Simulation summary

DFT-r2SCAN run on MoP in P-6m2, free-standing 1.13 nm thick (11-20) film, 7 atomic layers, with 5.6 O atoms/nm² adsorbed in an ordered layer on the top face, 300 K, current along [0001] (remark: not checked against measurements; magnetic here, unlike the bulk, perhaps spuriously; functionals differ widely on its moments) finished: ballistic conductance normalised to width = 6.83 G₀/nm, ballistic electrical conductance divided by cross-section area = 0.467 ×10¹⁵ S/m², conductance per unit cross section relative to bulk in the ballistic limit = 0.636, relative conductivity σ/σ_bulk (constant-τ approximation, same τ for both) = 0.406, majority-spin ballistic conductance fraction G_maj/(G_maj + G_min) = 57 %, ballistic conductance relative to the clean film along the same crystal direction = 1.01
CCSD(T)//ωB97X-D3(BJ) run on silylation channel of the gas-phase IrCl(CO)₃ + SiH₂Cl₂ reaction leading to Ir(SiHCl₂)(CO)₃ + HCl (remark: not checked against measurements; its basis overbinds saddles with such heavy atoms, so the barrier is probably too low) finished: TS enthalpy at 298 K relative to separated reactants (singlet pathway, step 1 of 2) = 17.4 kJ mol⁻¹
DFT-r2SCAN run on cubic Y₂O₃, Oᵢ-Oᵢ associate, charge 0, C1 symmetry, local vibrational mode: the highest of 2, mainly a stretch of O-O finished: fraction of the mode's kinetic energy on one O atom 1.47 Å from the defect O atom = 0.59, fraction of the mode's kinetic energy on the defect O whose nearest-O distance is the shorter = 0.40, angle of the motion from a ⟨111⟩ direction for the defect's O with the shorter distance to its nearest O = 8 °
B3LYP-D4/C-PCM with no outer waters run on Cd(SO₄)(OH)(H₂O)₃⁻ (aq), distorted trigonal bipyramidal, singlet, ligand bound by 1 sulfuryl O; ligand, in any protonation state: sulfate finished: O–H distance for the bond involving the most positive hydrogen atom = 0.971 angstrom, zero-point energy = 266.7 kJ mol⁻¹, coordination number of the Cd center = 5
PBEsol on rescaled r²SCAN geometries run on AlTa₂C in P6₃/mmc, N bound to the Ta vacancy, nitrogen with 3 Al and 1 Ta in its coordination shell (remark: not checked against measurements; a site further from the vacancy may bind it more) finished: binding energy of interstitial nitrogen to the vacancy excluding ZPE (positive for attraction) = -0.75 eV, zero-point-corrected vacancy binding energy E_bind of interstitial N (ZPE from r2SCAN, positive when binding is favorable) = -0.75 eV
r²SCAN ΔSCF on r²SCAN+rVV10 geometries run on bare (110)-oriented surface of rutile-structured TiO₂, surface Ti atom (bonded to 5 O, and to S of the adsorbate; 1.0 Å below the adsorbate-free surface's top heavy atom) beside the adsorbed product of the step H2S → SH* + H* (H2S dissociates at a bond to H), areal coverage of 0.87 per square nanometer (remark: its lab check passed, but had no case like this; the product may have lower forms; less sure for a transition metal in a compound) finished: Ti 2p3/2 binding energy shift relative to the substrate peak = -0.10 eV, initial-state Ti 2p3/2 chemical shift referenced to the substrate signal = -0.04 eV, final-state contribution to the Ti 2p3/2 core-level shift relative to the substrate peak = -0.06 eV
rev-vdW-DF2 run on CH₃O on Ru(10-15) with 5.9 preadsorbed C₂H₅ per nm², lateral cell area: 1.35 nm² (remark: the layer rearranges into a higher form than its reference, and a lower one may exist; the layer has a lower arrangement that the search missed; the search may have missed a lower arrangement of the layer) finished: net atoms-in-molecules (AIM) charge of the adsorbate = -0.51 e, Δφ on adsorption = -0.07 eV, highest harmonic wavenumber of the adsorbate = 2964 cm⁻¹
DFT-r2SCAN run on ZrHfO₄ in Pc, La_Zr-Ti_Hf associate, polar orthorhombic phase, Hf and Zr in alternate (001) planes, charge -1, atom: O with 1 Ti at 1.85 Å, 1 Zr at 2.11 Å and 1 La at 2.25 Å, 1.9 Å from the defect finished: ground-state Bader charge of O = -1.23 e, defect-induced change in the Bader charge on oxygen = 0.09 e
r²SCAN+rVV10 run on clean InAs(110) surface, etch step (*As)(*AsCl)(*Cl)2InCl → the surface without it + InCl3(g) (InCl3 leaving; once the site has reacted with 3 Cl2), A = 1.57 nm² per surface cell (remark: the saddle covers only part of the step) finished: change in zero-point energy from initial state to transition state = -0.02 eV
harmonic transition-state theory on optB88-vdW//rev-vdW-DF2 run on reaction Ir(EtCp)(cod)* + H* → Ir(cod)* + EtCpH* on Ir(100), EtCpH: 1-ethylcyclopentadiene, cod: 1,5-cyclooctadiene (remark: the same calculation in rev-vdW-DF2 missed its lab check on barriers; the path may rise further; only an estimate, as no saddle converged) finished: log10(kf/s⁻¹) at 200 °C, per site at unit coverages = 8.0, log10(kf/s⁻¹) at 300 °C, per site at unit coverages = 8.8, log10(kf/s⁻¹) at 400 °C, per site at unit coverages = 9.3, log10 of the reverse rate constant in s⁻¹ at 300 °C, per site at unit coverages = -18.3
rev-vdW-DF2 on r²SCAN+rVV10 geometries run on ZrSiO₄ (amorphous), reaction Si-O + NH3 → Si-NH2 + H-O of one molecule with one Si-O bond, one bond selected for low product energy, r = 1.68 Å, CN(attacked Si) = 4 O, CN(leaving O) = 1 Si + 2 Zr, angles to the bond at the leaving atom 101° and 129° (remark: the same calculation in r2SCAN+rVV10 missed its lab check on reaction energies; a learned potential made the glass; other bonds change too; the search is unsure in glasses with a metal) finished: overall reaction energy from the free gas molecule and guest-free glass to the product (negative if downhill) = -0.95 eV
HSE06 ΔSCF on r²SCAN geometries run on sapphire (Al₂O₃), Cl_O-Ga_Al associate, charge -1, atom: Al with 5 O at 1.80 to 2.01 Å and 1 Cl at 2.16 Å, 2.2 Å from the defect (remark: such values missed their lab check, which had only other elements) finished: ΔEB(Al 2p) relative to the perfect crystal = -0.63 eV